Task: estimate the r²SCAN result for beta-PbTeO3.
Answer: bulk modulus 36 GPa

Q: What does r²SCAN give for GeS2 in I-42d?
A: The largest coupling of a longitudinal thickness vibration is 0.1 %, the largest longitudinal piezoelectric strain coefficient is 2.3 pC/N, the largest longitudinal piezoelectric stress coefficient is 0.06 C/m², the largest transverse coefficient e31,f of a clamped film is 0.16 C/m², the largest longitudinal piezoelectric voltage coefficient is 32.3 mV m/N and the largest harvesting figure e31,f²/ε is 0.3 GPa.

Q: What does r²SCAN give for the Ti3PbN(011) surface in Cmcm?
A: The work function is 3.7 eV.

Q: What does perturbation theory (r²SCAN) give for Cu2Ga2TeSe3 in C2 (temperature: 900, bands: hse06, carriers: holes, doping: 19)?
A: The electronic permittivity, as AMSET was given it is 10.2.